First-principles data

* gas-phase dissociative ionization e⁻ + Co(NMe2) → Co + NMe2⁺ + 2 e⁻: CCSD(T)//ωB97X-D3(BJ) (remark: not checked against measurements; a ground state's spin is unsure; the ion is taken intact, though it has a lower isomer) thermochemical threshold at 0 K 11.56 eV
* (101) surface of tetragonal (P42/nmc) ZrO2, indexed on the primitive cell, with water at a chemical potential of -1.5 eV from a free molecule's energy at 0 K, lowest termination found: r2SCAN+rVV10 (remark: this method missed its lab check) surface energy 1.38 J/m²
* MoS2 (2H, freestanding monolayer, 2% biaxial tension) with S in place of one Mo atom: hybrid DFT (HSE06) (remark: not checked against measurements) formation energy when neutral (from α-S and bcc Mo) 6.62 eV, neutral-state formation energy at the Mo-rich chemical potential limit 8.07 eV, neutral-state formation energy at the S-rich chemical potential limit 3.74 eV
* CH2NC(CH3)NC(ads) → CHNC(CH3)NC(ads) + H(ads) on the Co(0001) surface: RPBE//rev-vdW-DF2 activation energy from the adsorbed reactant 0.46 eV
* O-covered Mo(110) (0.50 ML, threefold sites, 2×1), surface Mo atom (bonded to O and 10 Mo, and to N of the adsorbate; 0.9 Å below the adsorbate-free surface's top heavy atom; one of 2 alike) beside intact adsorbed Hf(NMe2)4, 0.89 nm⁻² coverage: PBEsol ΔSCF on r2SCAN+rVV10 geometries (remark: its lab check passed, but had no case like this; partly dissociated, with a bond stretched by over 18%; at best metastable, as a reacted form is lower) Fermi-referenced Mo 3d5/2 XPS binding energy calibrated to a single measured peak 228.06 eV, Mo 3d5/2 binding energy shift relative to the substrate peak 0.16 eV
* a-HfO2 with a surface OH coverage of 6.7 per nm², reaction O-H* + Hf(NMe2)4 → O-Hf(NMe2)3* + HNMe2 (Hf(NMe2)4 = tetrakis(dimethylamido)hafnium) at a full inhibitor layer of bis(dimethylamino)dimethylsilane (bound by SiMe2(NMe2)2 + H* → SiC4H12N* + C2H7N; 1.7 per nm²), less one molecule per cell,, 10 Pa gas pressure, 1.19 nm² cell: transition-state theory on optB88-vdW//r2SCAN+rVV10 (remark: not checked against measurements; one patch of a glass that a learned potential made; other bonds change too; with estimated vibrations) lg(k/s⁻¹) for the reaction starting from the adsorbed state, 250 °C 10.6, base-10 logarithm of the reverse rate coefficient in s⁻¹ at 250 °C 12.5, log10 of the reactive sticking probability at 250 °C 0.0
* cubic BAs, C_{B} defect, charge state q = 0, spin S = 1/2: r2SCAN + T-matrix and Boltzmann transport (remark: this method missed its lab check; leaves out scattering by the defect's spin or reorientation; rough, as its electronic state depends on the k-points; sensitive to a small gap between the defect's levels) lattice thermal conductivity κ_L (300 K, 1e17 defects/cm³) 1440 W/(m·K), lattice component of the thermal conductivity at room temperature with 1 × 10¹⁸ defects per cm³ 1320 W/(m·K), κ_lat(300 K) at a defect concentration of 1×10¹⁹ cm⁻³ 765 W/(m·K), lattice thermal conductivity κ_L (300 K, 1e20 defects/cm³) 226 W/(m·K), phonon heat conductivity for 1 × 10²¹ defects per cubic centimeter at room temperature 78.9 W/(m·K)
* hydrogen-passivated Si0.5Ge0.5(100)-2×1 surface (one H on each dimer atom), Sn atom (in C6H18N3Sn; bonded to 3 N, and to Ge of the surface) of reacted Sn(NMe2)4 (split into C6H18N3Sn (on Ge) and C2H6N (on Si)), 0.82 nm⁻² coverage: r2SCAN ΔSCF on r2SCAN+rVV10 geometries (remark: its lab check passed, but had no case like this; one random arrangement of the alloy; its calibration, in a metal, may not carry over; other products may be lower) BE(Sn 3d5/2) relative to E_vac of the surface prior to adsorption (single-line experimental calibration) 490.35 eV